Within DFT-r2SCAN, SnZrY [P4/nmm, #129] is found to have a modulus of rigidity of 38 GPa and a modulus of elasticity of 99 GPa. Within r2SCAN+rVV10, Ga2Zn3CdAg2S8 [P-4, #81] is found to have a modulus of rigidity of 24 GPa and a modulus of elasticity of 66 GPa. Within r2SCAN+rVV10, Sn2Ni3Mg2 [R3m, #160] is found to have a modulus of rigidity of 49 GPa and a modulus of elasticity of 129 GPa. Within DFT-r2SCAN, Cu2BaTe2 [Pnma, #62] is found to have a modulus of rigidity of 22 GPa and a modulus of elasticity of 59 GPa. Within r2SCAN+rVV10, Au2BaGeSe4 [I222, #23] is found to have a modulus of rigidity of 10 GPa and a modulus of elasticity of 28 GPa. Al3HoCl12 [P3112, #151] was studied in r2SCAN+rVV10, where its modulus of rigidity equals 3 GPa and its modulus of elasticity equals 8 GPa. Within r2SCAN+rVV10, Y2CuSe [Cmcm] is found to have a modulus of rigidity of 37 GPa and a modulus of elasticity of 96 GPa. Within DFT-r2SCAN, LiGe3SbTe5 [R3m, #160] is found to have a modulus of rigidity of 14 GPa and a modulus of elasticity of 38 GPa. Within r2SCAN+rVV10, SnHgAg2S4 [I-42m, #121] is found to have a modulus of rigidity of 12 GPa and a modulus of elasticity of 35 GPa. Na4CuO3 [Cc] was studied in r2SCAN+U, where its modulus of rigidity equals 18 GPa and its modulus of elasticity equals 48 GPa. CrVP4O14 [P1, #1] was studied in r2SCAN+U, where its modulus of rigidity equals 46 GPa and its modulus of elasticity equals 113 GPa. Nb3Sb [Pm-3n] was studied in DFT-r2SCAN, where its modulus of rigidity equals 87 GPa and its modulus of elasticity equals 225 GPa. Ga2BaSiSe6 [P1, #1] was studied in r2SCAN+rVV10, where its modulus of rigidity equals 17 GPa and its modulus of elasticity equals 45 GPa. Within r2SCAN+U, YCrO4F [P21/c] is found to have a modulus of rigidity of 39 GPa and a modulus of elasticity of 101 GPa. IrMnO4 [I41md, #109] was studied in DFT-r2SCAN, where its modulus of rigidity equals 112 GPa and its modulus of elasticity equals 294 GPa. Within DFT-r2SCAN, V2GaC [P63/mmc] is found to have a modulus of rigidity of 131.9 GPa and a modulus of elasticity of 321 GPa. Within DFT-r2SCAN, NbTa4Ge3 [I4/mcm, #140] is found to have a modulus of rigidity of 118 GPa and a modulus of elasticity of 297 GPa. MoZrP [P-62m, #189] was studied in DFT-r2SCAN, where its modulus of rigidity equals 121 GPa and its modulus of elasticity equals 304 GPa. Within DFT-r2SCAN, Sc2PS [R-3m, #166] is found to have a modulus of rigidity of 71 GPa and a modulus of elasticity of 173 GPa. Cs2PSe5 [P-1, #2] was studied in r2SCAN+rVV10, where its modulus of rigidity equals 7 GPa and its modulus of elasticity equals 18 GPa. Within DFT-r2SCAN, Sc3Sb2Se [P-3m1] is found to have a modulus of rigidity of 46 GPa and a modulus of elasticity of 114 GPa. Tl5Sb10As3S22 [P1, #1] was studied in r2SCAN+rVV10, where its modulus of rigidity equals 13 GPa and its modulus of elasticity equals 33 GPa. Within DFT-r2SCAN, GeAs2Te4 [R-3m, #166] is found to have a modulus of rigidity of 17.9 GPa and a modulus of elasticity of 43.9 GPa. Ag3Ba4Li [Pmm2, #25] was studied in r2SCAN+rVV10, where its modulus of rigidity equals 9 GPa and its modulus of elasticity equals 24 GPa. HfS2 [P-3m1, #164] was studied in DFT-r2SCAN, where its modulus of rigidity equals 21 GPa and its modulus of elasticity equals 49 GPa. Within DFT-r2SCAN, Sn9Li2Rb3 [Immm, #71] is found to have a modulus of rigidity of 15 GPa and a modulus of elasticity of 38 GPa. Within DFT-r2SCAN, Al10Ru2Y [Cmcm, #63] is found to have a modulus of rigidity of 75 GPa and a modulus of elasticity of 188 GPa. Within r2SCAN+D4, Nb2AsS10 [P21212] is found to have a modulus of rigidity of 10 GPa and a modulus of elasticity of 25 GPa. VO4Se [P21/c, #14] was studied in r2SCAN+U, where its modulus of rigidity equals 34 GPa and its modulus of elasticity equals 87 GPa. Within DFT-r2SCAN, GaKTe2 [I4/mcm, #140] is found to have a modulus of rigidity of 13.2 GPa and a modulus of elasticity of 32.7 GPa. Within DFT-r2SCAN, Cu4Gd4Cs2S9 [C2/m, #12] is found to have a modulus of rigidity of 30 GPa and a modulus of elasticity of 73 GPa. CaPd4Au8 [I4/mmm] was studied in DFT-r2SCAN, where its modulus of rigidity equals 32 GPa and its modulus of elasticity equals 89 GPa.